Compound  Space group  Functional  Remark  E_form [eV atom⁻¹]
ordered Ni4Zn1.5Hg1.5Ge  Amm2  hybrid DFT (HSE06)  doubtful: it includes the strain energy of another functional's geometry  -0.03